Computed values

Y2In2S (space group R-3m), +2% biaxial strain in the (0001) plane
functional: r²SCAN
density of states within about 0.2 eV of the Fermi energy: 0.598 states/eV per atom
strain energy: 5.458 meV per atom
avg. in-plane stress (+ = tension): 1.586 GPa

Hf2SSe2Te (space group P3m1)
functional: vdW-DF3-opt2
density of states within about 0.2 eV of the Fermi energy: 0.219 states/eV per atom

tetragonal HgTa8 (space group I4/mmm)
functional: GGA-PBEsol
density of states within about 0.2 eV of the Fermi energy: 0.817 states/eV per atom

Sc3Pt2 (space group P-3m1)
functional: r²SCAN
density of states within about 0.2 eV of the Fermi energy: 0.491 states/eV per atom
Drude plasma energy ħω_p averaged over directions: 3.889 eV
Drude ħω_p (ab-plane component): 3.796 eV
ħω_p,c: 4.069 eV
orientation-averaged ρλ product: 16.58 10⁻¹⁶ Ω m²
product of resistivity and electron mean free path in the ab plane: 17.10 10⁻¹⁶ Ω m²

CrB-type NbB (space group Cmcm), +1.6% biaxial strain in the (001) plane
functional: OFR2
density of states within about 0.2 eV of the Fermi energy: 0.247 states/eV per atom
avg. Fermi velocity vF: 5.833 10⁵ m/s
strain energy: 9.903 meV per atom
avg. in-plane stress (+ = tension): 8.700 GPa

ScRh2NiB (space group P4/mmm), -3% biaxial strain in the (110) plane
functional: HSE
density of states within about 0.2 eV of the Fermi energy: 0.038 states/eV per atom
strain energy: 27.82 meV per atom
avg. in-plane stress (+ = tension): -11.82 GPa

tetragonal AlCu5Ag2 (space group I4/mmm)
functional: DFT-LDA
density of states within about 0.2 eV of the Fermi energy: 0.263 states/eV per atom

tetragonal NiCrBaAs2 (space group I-4m2), at 4 GPa
functional: vdW-DF-cx
density of states within about 0.2 eV of the Fermi energy: 0.508 states/eV per atom
degree of spin polarisation around EF: 60.34 %
largest local magnetic moment (spin contribution): 2.237 Bohr magnetons

trigonal Nb4CN (space group P-3m1)
functional: BEEF-vdW
density of states within about 0.2 eV of the Fermi energy: 0.425 states/eV per atom

InSn3 (space group I4/mmm)
functional: GGA-PBEsol
remark: doubtful
density of states within about 0.2 eV of the Fermi energy: 0.438 states/eV per atom

tetragonal PbZrY (space group P4/nmm)
functional: r2SCAN+rVV10
density of states within about 0.2 eV of the Fermi energy: 0.640 states/eV per atom

trigonal dizirconium carbide (space group P-3m1), on the lattice of Ta2C
functional: HSE
density of states within about 0.2 eV of the Fermi energy: 0.416 states/eV per atom
avg. Fermi velocity vF: 4.097 10⁵ m/s

tetragonal In3Ge (space group I4/mmm), on the lattice of In3Sn
functional: DFT-LDA
remark: doubtful
density of states within about 0.2 eV of the Fermi energy: 0.460 states/eV per atom

hexagonal AlCuTa (space group P-62m)
functional: HSE
density of states within about 0.2 eV of the Fermi energy: 0.353 states/eV per atom

tetragonal Al3Ru2Ca (space group P4/mmm)
functional: TM
density of states within about 0.2 eV of the Fermi energy: 0.557 states/eV per atom

BaCu4As2 (space group R-3m)
functional: AM05
density of states within about 0.2 eV of the Fermi energy: 0.268 states/eV per atom